r2SCAN run on tetragonal Zr5Si3 (321) [I4/mcm] finished: E_surf = 1.96 J m⁻²
Boltzmann equation in r2SCAN+rVV10 run on cubic ordered Mg0.75Cd0.25Se [P-43m] finished: off-diagonal share of the lattice thermal conductivity at room temperature from r2SCAN Boltzmann transport = 1.50 %, κph anisotropy ratio (max/min, 300 K, r2SCAN-BTE) = 1.00, κ_lat along the lowest-conductivity axis (T = 300 K, BTE, r²SCAN) = 8.50 W/(m·K), average phonon linewidth-to-frequency ratio at room temperature from the Boltzmann transport equation with r2SCAN = 0.84 %, isotropically averaged lattice contribution to the thermal conductivity at room temperature (vdW-corrected r2SCAN) = 8.5 W/(m·K)
r2SCAN+rVV10, from the optical spectrum run on hexagonal ZrCu2Zn3 [P6/mmm] finished: Drude plasma frequency = 4.59 eV
HSE06 run on α-CaAlF5 [C2/c] finished: theoretical energy band gap = 9.63 eV